With DFT (PBE), we obtain for Ti2SiGe (Pmmm) (+1% biaxial strain in the (001) plane, other dimensions held) a D(E) averaged from about 0.2 eV below to about 0.2 eV above E_F of 0.619 states/eV per atom, an E(ε) − E(0) of 3.043 meV per atom and a half-trace of the in-plane stress tensor (compression negative) of 3.114 GPa.
With PBE+D4, we obtain for trigonal ordered In0.25Ga0.5Al0.25Se (P3m1, #156) (biaxial ε_∥ = +2%, (0001) plane) a hole effective mass (harmonic mean over directions) of 0.176 m₀.